According to DFT-PBEsol, GaSi3Sn4Bi4 (space group Cm) (remark: doubtful) has an alloy formation enthalpy from the I4mm parent compounds GaSnBi and SiSnBi of 2.859 meV atom⁻¹.